Simulation summary

HSE06+D3(BJ) gives Hg replacing Ga (site 3 of 5) in Ga5In3Se7Te [P3m1] (site fraction 1/15) (remark: doubtful: it includes the strain energy of another functional's geometry) a substitutional energy of 1.03 eV.
r2SCAN predicts that Al replacing Zn (site 1 of 2) in GeN4SnZn2 [I-4] (site fraction 1/8) has a substitutional energy of -1.50 eV.
HSE06 predicts that Sb substituting for As in CdSnPAs [I212121] (1 in 8) has a substitutional energy of 0.45 eV.
r2SCAN gives Cr replacing Fe (next to 8 Fe) in Fe6Si [R-3m] (site fraction 1/24) (remark: doubtful) a substitutional energy of 0.72 eV.